## hexagonal vanadium ditelluride in P-6m2, hexagonal, neutral tellurium-site vacancy (v_Te) (site 1 of 4), 36-site supercell
rVV10 results
DOS near E_F (about ±0.4 eV): 0.614 states/eV per atom
spin polarization near E_F: -1.22 %
total magnetization of the cell: 13.23 μB
largest atomic spin magnetic moment: 1.748 μB

## orthorhombic Rh3Nb13 in Amm2, orthorhombic, neutral rhodium-on-niobium antisite defect (RhNb) (site 1 of 7), Nb-rich case, periodic cell with 32 atoms
r2SCAN+D3(BJ)-ATM results
remark: doubtful: it includes the strain energy of another functional's geometry
formation enthalpy: 0.61 eV

## tetragonal NbTiHf2N4 in I-4m2, tetragonal, neutral nitrogen-site vacancy (VN) (next to 3 Hf, 1 Nb and 2 Ti), supercell size: 32 atoms, reference: pure elements
PET-OMat-S (machine-learned potential) results
formation enthalpy: 2.98 eV

## Zn2SeTe in P3m1, neutral Te vacancy (site 3 of 4), 48-atom cell, from the pure elements
BEEF-vdW results
remark: doubtful: it includes the strain energy of another functional's geometry
formation enthalpy: 2.11 eV

## rhombohedral Al7P6As in R3m, rhombohedral, neutral arsenic-on-aluminum antisite defect (AsAl) (site 4 of 7), 56-site supercell
r²SCAN results
total magnetization of the cell: 0.000 μB
largest atomic spin magnetic moment: 0.000 μB

## Cu2MnZrS4 in Fmm2, Zn substituting for Cu, 1 in 8
GGA-PBEsol results
theoretical widest DOS gap near the Fermi level E_F: 0.867 eV
theoretical gap between the highest occupied and lowest unoccupied levels: 0.000 eV

## monoclinic V2Ta2C3 (001) surface in C2/m, monoclinic, 5.0-Å-thick slab
GGA-PBEsol results
DOS near E_F (about ±0.2 eV): 0.660 states/eV per atom

## PtPd3Ag2 in P21/m
GGA-PBEsol results
θ_D from the mean sound velocity: 286.2 K

## tetragonal PdMn in P4/mmm, tetragonal
r2SCAN+rVV10 results
remark: not the ground state
magnetic moment per atom: 2.30 μB per atom

## tetragonal Sc2Y2Ge2N in I4/mmm, tetragonal
GGA-PBEsol results
mean atomic volume: 19.4 A^3/atom

## tetragonal ZnPt2LaSi (100) surface in P4/nmm, tetragonal, 8.4-Å-thick slab
rev-vdW-DF2 results
DOS near E_F (about ±0.2 eV): 0.632 states/eV per atom

## ZnSe in P42/mnm, (101) surface, 10.4 Å film
r2SCAN+D3(BJ) results
IP: 6.04 eV
expt.: ZnSe (F-43m): ionisation energy = 6.7 eV (approximate value)

## orthorhombic MnCa3N4 in Pmn21, orthorhombic, calcium-site scandium (ScCa) (site 1 of 2), site fraction 1/12
r²SCAN results
substitution energy: -1.58 eV

## A15 W3Si, silicon-site zinc (ZnSi), site fraction 1/8
PET-OMAD-S (machine-learned potential) results
substitution energy: 1.17 eV

## tetragonal AlRh8 in I4/mmm, tetragonal, neutral boron interstitial (B_i), 27-site supercell
HSEsol results
DOS near E_F (about ±0.4 eV): 0.901 states/eV per atom

## tetragonal Ga4Ru3Fe in P4/mmm, tetragonal
r2SCAN+rVV10 results
DOS near E_F (about ±0.4 eV): 0.631 states/eV per atom
spin polarization near E_F: -21.40 %
largest atomic spin magnetic moment: 2.487 μB

## tetragonal Cd2SSe (110) surface in I41/amd, tetragonal, 3.9-Å-thick slab
r2SCAN+SOC results
EA: 4.17 eV

## monoclinic NbTa2SbO10 in Pm, monoclinic
GGA-PBEsol results
θ_D from the mean sound velocity: 267.1 K

## CoFe2Mn3, thin (010)-oriented layer, slab thickness of about 8 Å, indexed in the ordered cell, Mn atoms nearest the surface replaced with Cr
GGA-PBEsol results
remark: doubtful: the cells may be in different spin or electronic states, so their differences needn't come from the stated change
magnetic moment per atom: 1.19 μB per atom

## hexagonal Cd3SSeTe (10-10) surface in P63mc, hexagonal, 3.8-Å-thick slab
mBEEF results
EA: 3.76 eV

## tetragonal Al2RhTa in P4/mmm, tetragonal, tantalum-site tungsten (WTa), site fraction 1/8
TPSS results
remark: doubtful: it includes the strain energy of another functional's geometry
substitution energy: 0.85 eV

## monoclinic Ba5As2 (001) surface in C2/c, monoclinic, 4.3-Å-thick slab
r²SCAN results
mean nearest-neighbor separation: 3.133 Å
extent of the slab's atomic coordinates along the surface normal: 3.828 Å
smallest interatomic separation: 3.099 Å

## ε-FeSi-type nickel monosilicide
optB88-vdW results
DOS near E_F (about ±0.4 eV): 0.351 states/eV per atom

## hexagonal Sc2CS in P63/mmc, hexagonal
GGA-PBEsol results
mean atomic volume: 14.9 A^3/atom